Computed values

When DyNa3Cl6 [P2_1/c] is calculated with PET-OMat corrected by r2SCAN+rVV10, by classical dynamics, the activation energy for Na diffusion with 2% Na vacancies from MD with a DFT-corrected potential is 0.47 eV, the log₁₀ D*(Na) (value or upper bound, 600 K, 2% Na vacancies, MD with a DFT-corrected MLIP) is -6.91 cm²/s and the log Na-ion conductivity (or upper bound) at 600 K with 2% Na vacancies is -2.33 log₁₀ of S/cm.